| Compound | Symmetry | Case | Theory | Result |
|---|---|---|---|---|
| ZnGeN2 | Pmc21 | temperature: 300, grain: 20 | Boltzmann equation in PET-MAD, on a structure that the potential relaxed and DFT didn't | mean lattice thermal conductivity in grains of 20 nm at 300 K by the Boltzmann equation in a learned potential 9.91 W/(m K) |
| Bi2Te3 | R-3m | - | HSE06 with spin-orbit coupling where it matters, at 300 K | density-of-states mass of the electrons in HSE06 0.50 mₑ |
| InGaS2 | R3m | wavelength: 355, thickness: 2000, diameter: 50, bias: 3, gap: HSE06, bands: semilocal | AMSET (on r²SCAN's bands) | mobility of electrons in the photodiode 265.3 cm²/(V s); mobility of holes in the photodiode 19.3 cm²/(V s) |
| Li2SrSiTe4 | I-42m | - | r²SCAN+rVV10 | density 4.48 g/cm³; energy above competing phases -3 meV/atom; cohesive energy 3.50 eV/atom |